First-principles data

LDA gives AgAl (P63/mmc) (on the lattice of CoAl) (remark: doubtful) a mean Fermi velocity ⟨v_F⟩ of 8.101 10⁵ m/s.
PBE+rVV10L predicts that rock-salt AgF (Fm-3m) has a mean Fermi velocity ⟨v_F⟩ of 2.053 10⁵ m/s.
PBEsol gives cubic CaTl3 (Pm-3m) (remark: doubtful) a mean Fermi velocity ⟨v_F⟩ of 9.033 10⁵ m/s.
rSCAN gives B2 TiRu (remark: doubtful) a mean Fermi velocity ⟨v_F⟩ of 6.676 10⁵ m/s.
optB88-vdW predicts that cubic CoMo (Pm-3m) (lattice parameters set to WMo values) (remark: doubtful) has a mean Fermi velocity ⟨v_F⟩ of 3.241 10⁵ m/s.
LDA gives MnCoPdNi (Pmmm) (-0.5% biaxial strain in the (001) plane) (remark: doubtful) a mean Fermi velocity ⟨v_F⟩ of 2.199 10⁵ m/s.
PBE predicts that hexagonal nickel(II) sulfide (remark: doubtful) has a mean Fermi velocity ⟨v_F⟩ of 3.506 10⁵ m/s.
r²SCAN predicts that AuBSe2 (P3m1) (remark: doubtful) has a mean Fermi velocity ⟨v_F⟩ of 7.861 10⁵ m/s.
PW91 gives hcp cadmium (remark: doubtful) a mean Fermi velocity ⟨v_F⟩ of 14.06 10⁵ m/s.
PBEsol predicts that cubic LiCuIn2 (F-43m) (remark: doubtful) has a mean Fermi velocity ⟨v_F⟩ of 11.12 10⁵ m/s.
PBEsol predicts that B1 cadmium selenide has a mean Fermi velocity ⟨v_F⟩ of 4.368 10⁵ m/s.
PBEsol gives 4H hexagonal silver (relaxed from P63/mmc) (remark: doubtful) a mean Fermi velocity ⟨v_F⟩ of 13.53 10⁵ m/s and an energy relative to fcc of 0.090 meV per atom.
r²SCAN gives hcp Au (P63/mmc) a mean Fermi velocity ⟨v_F⟩ of 13.40 10⁵ m/s.
rSCAN predicts that hexagonal ordered Zr0.5Ti0.5N (P-6m2) (remark: doubtful) has a mean Fermi velocity ⟨v_F⟩ of 4.149 10⁵ m/s.
r²SCAN predicts that cubic NaSn3 (Pm-3m) (uniaxially strained by +1.2% along [001]) (remark: doubtful) has a mean Fermi velocity ⟨v_F⟩ of 7.370 10⁵ m/s.
SCAN gives trigonal Ag2PdAl (P3m1) (2.5 GPa) (remark: doubtful) a mean Fermi velocity ⟨v_F⟩ of 9.099 10⁵ m/s.
PBE gives rhombohedral ordered In0.5Al0.5 (R-3m) (remark: doubtful) a mean Fermi velocity ⟨v_F⟩ of 13.75 10⁵ m/s.
PBEsol predicts that rhombohedral PdCoOS (R3m) has a mean Fermi velocity ⟨v_F⟩ of 2.601 10⁵ m/s.
r²SCAN predicts that trigonal GaSi2 (P-3m1) (lattice parameters set to GaAl2 values) (remark: doubtful) has a mean Fermi velocity ⟨v_F⟩ of 12.49 10⁵ m/s.
PBE gives L10 NiCu a mean Fermi velocity ⟨v_F⟩ of 2.725 10⁵ m/s.
r²SCAN+D3(BJ) gives hexagonal zinc tin nitride (P-6m2) a mean Fermi velocity ⟨v_F⟩ of 2.898 10⁵ m/s.
LDA predicts that trigonal Ge3C (P3m1) ((0001) plane strained biaxially by +1.6%) (remark: doubtful) has a mean Fermi velocity ⟨v_F⟩ of 4.163 10⁵ m/s.
r²SCAN predicts that hexagonal hafnium nitride (P6_3/mmc) (ε = +3.6% along [0001], all other strain components zero) (remark: doubtful) has a mean Fermi velocity ⟨v_F⟩ of 5.112 10⁵ m/s.
PBEsol gives cubic LaPb3 (Pm-3m) (lattice parameters set to LaIn3 values) (remark: doubtful) a mean Fermi velocity ⟨v_F⟩ of 5.728 10⁵ m/s.